compound & symmetry & functional & mass per unit volume [g/cm^3] & signed distance to the hull of all other phases (positive above) [meV/atom] & cohesive energy per atom [eV/atom] & electronic density of states at the Fermi level N(EF) [per eV per atom] \\
\hline
Zr5Sb3 & #193 & r²SCAN & 7.54 & 10 & 5.26 & 0.70 \\